Computed values

With rev-vdW-DF2 with HSE06 band edges, we obtain for an Ag atom occupying a Ge lattice site in quartz-type GeO2 (μ_i = μ_i(pure element) for every species) (remark: not checked against measurements) a formation energy ΔE_f with the Fermi level at the center of the bandgap of 7.73 eV and a stable charge state q at midgap E_F of -1 e. Calculations on interstitial Li in AlSb [F-43m] (with the pure elements as reservoirs) with rev-vdW-DF2 with HSE06 band edges (remark: a lower state may be missing; not checked against measurements) yield a formation energy ΔE_f with the Fermi level at the center of the bandgap of -0.25 eV and a stable charge state q at midgap E_F of 1 e. With r2SCAN with HSE06 band edges, we obtain for an Er atom occupying a Ga lattice site in ordered Ga0.875Al0.125As [F-43m] (ordered alloy, Wyckoff 24g, coordinated by 4 As at an average 2.46 Å, chemical potentials set to the elemental phases (all Δμ = 0)) (remark: the guest's 4f shell is frozen; not checked against measurements) a formation energy ΔE_f with the Fermi level at the center of the bandgap of -0.43 eV and a stable charge state q at midgap E_F of 0.00 e. With r2SCAN with HSE06 band edges, we obtain for Ir on Ga's site in CuAu-ordered GaAlAs2 [P-4m2] (an ordered alloy, with the pure elements as reservoirs) (remark: not checked against measurements) a formation energy ΔE_f with the Fermi level at the center of the bandgap of 2.61 eV and a stable charge state q at midgap E_F of 0.00 e. Calculations on Se on Sb's site in zinc-blende InSb [F-43m] (with the pure elements as reservoirs) with rev-vdW-DF2 with HSE06 band edges (remark: an unsure finite-size correction; not checked against measurements) yield a formation energy ΔE_f with the Fermi level at the center of the bandgap of -0.79 eV and a stable charge state q at midgap E_F of 1 e. With r2SCAN with HSE06 band edges, we obtain for Re on In's site in InAl3P4 [P-43m] (an ordered alloy, with the pure elements as reservoirs) (remark: not checked against measurements) a formation energy ΔE_f with the Fermi level at the center of the bandgap of 2.69 eV and a stable charge state q at midgap E_F of 0.00 e. Calculations on a Ru atom occupying a Ga lattice site in ordered Ga0.75Al0.25P [P-43m] (atomically ordered alloy, each species in equilibrium with its pure elemental phase) with rev-vdW-DF2 with HSE06 band edges (remark: not checked against measurements) yield a formation energy ΔE_f with the Fermi level at the center of the bandgap of 2.10 eV and a stable charge state q at midgap E_F of 0.00 e. Calculations on a Bi atom occupying a Zn lattice site in ordered ZnSe0.25S0.75 [P-43m] (atomically ordered alloy, each species in equilibrium with its pure elemental phase) with rev-vdW-DF2 with HSE06 band edges (remark: not converged with the cell's size; not checked against measurements) yield a formation energy ΔE_f with the Fermi level at the center of the bandgap of 2.43 eV and a stable charge state q at midgap E_F of 1 e. With rev-vdW-DF2 with HSE06 band edges, we obtain for interstitial Pt in cubic Sc2O3 [Ia-3] (with the pure elements as reservoirs) (remark: a lower state may be missing; not checked against measurements) a formation energy ΔE_f with the Fermi level at the center of the bandgap of 5.24 eV and a stable charge state q at midgap E_F of 0.00 e. Calculations on the Li interstitial in ordered Ga0.5Al0.5Sb [P-4m2] (atomically ordered alloy, each species in equilibrium with its pure elemental phase) with rev-vdW-DF2 with HSE06 band edges (remark: a lower state may be missing; not checked against measurements) yield a formation energy ΔE_f with the Fermi level at the center of the bandgap of -0.40 eV and a stable charge state q at midgap E_F of 1 e. Calculations on the Au interstitial in rhombohedral Bi2Te3 (μ_i = μ_i(pure element) for every species) with rev-vdW-DF2 with HSE06 band edges (remark: a lower state may be missing; not checked against measurements) yield a formation energy ΔE_f with the Fermi level at the center of the bandgap of 0.83 eV and a stable charge state q at midgap E_F of 1 e. With HSE06, we obtain for a Mn atom occupying an Al lattice site in ordered Ga0.125Al0.875N [Cm] (ordered alloy, Wyckoff position 4b coordinated by 4 N atoms at 1.89 Å on average, using elemental reservoirs) (remark: a hybrid suits this metal reservoir poorly; not checked against measurements) a formation energy ΔE_f with the Fermi level at the center of the bandgap of 2.59 eV, a stable charge state q at midgap E_F of -1 e, a defect formation energy at the valence band maximum (q = +2) of 1.11 eV, a defect formation energy at the valence band maximum (q = +1) of 1.75 eV, a defect formation energy at the valence band maximum (q = 0) of 2.95 eV and a defect formation energy at the valence band maximum (q = -1) of 5.21 eV.